Simulation summary

CuBiTe3 (space group Cmc21) | MACE-MPA-0 (machine-learned potential) | K0 40 GPa
NiPt2Co3Mn2 (space group I-4m2) | PET-OMat-S (machine-learned potential) | K0 231 GPa
Pt3MoSi5 (space group P3m1) | r²SCAN | K0 172 GPa
Ta2W3Nb2 (space group R-3m) | GGA-PBEsol | K0 247 GPa